crystal & space group & method & formation energy [eV per atom] \\
\hline
GdCuO$_3$ & R-3c & r²SCAN & -2.20 \\